First-principles data

Task: estimate the r2SCAN+rVV10 result for the band of the rock of PH2 bonded to Si (one mode per cell) at the reacting site after the step PH3(g) → PH2* + H* (at the two atoms of one dimer (bare Si and bare Si)) on (2×1) reconstruction of clean Si(001) (2.4 nm² cell) (remark: the product may have lower forms).
Answer: harmonic frequency ω 696 cm-1 and ν̃_harm with H replaced by ²H 513 cm-1

Task: estimate the r2SCAN+rVV10 result for a gain peak (mostly the O-H stretch of hydrogen-bonded OH bonded to Si) in the infrared difference spectrum (after less before, reacting groups only, field normal to the surface, 20 cm-1 line width) of the step O-H* + InMe3 → O-InMe2* + CH4 on SiO2(101) (α-cristobalite, 4.9 single silanols/nm²) (1.6 nm² cell) (remark: such values missed their lab check in r2SCAN+rVV10; the product may have lower forms).
Answer: harmonic frequency ω 3516 cm-1